[r2SCAN meta-GGA] Al8 Cu1 Pt3 [C2/m], substitutional Au impurity at the Pt site (site 2 of 2), 1 in 9: density of states within about 0.4 eV of the Fermi level = 0.349 states/eV per atom
[GGA-PBEsol] Pd3S8 [R-3], Se substituting for S (4-fold site), 1 in 24: density of states within about 0.4 eV of the Fermi level = 0.498 states/eV per atom